DFT results

At the r²SCAN level, PdFe3 (P4/mmm) shows a largest atomic moment of 3.33 μB, a magnetisation of 2.04 T, a size of the spin polarisation at Fermi level of 49 % and a lead of parallel spins over the best other order of 29 meV per magnetic atom.
At the r²SCAN level, Zr4BN(100) (P4122) shows a surface energy of 2.2 J/m².